With r²SCAN's bands fitted to HSE06's (with spin-orbit coupling), we obtain for K2CuTaSe4 [Fddd] an E_g of the adopted band structure in HSE06 with spin-orbit interaction of 2.84 eV.
With Boltzmann equation in r²SCAN, we obtain for LaAsP4 [P2_1/m, #11] a relative coherence contribution to the lattice thermal conductivity at 300 K (BTE, r2SCAN) of 2.11 %, a lattice thermal conductivity anisotropy ratio κ_max/κ_min at 300 K (BTE, r2SCAN) of 2.48, a 300 K lattice thermal conductivity (LTC) in the lowest-κ direction from r2SCAN Boltzmann transport calculations of 2.24 W/m·K, a mean relative phonon linewidth at 300 K (BTE, r2SCAN) of 1.15 % and an isotropic average of the lattice thermal conductivity tensor at 300 K (Boltzmann transport, r2SCAN meta-GGA) of 4.20 W/m·K.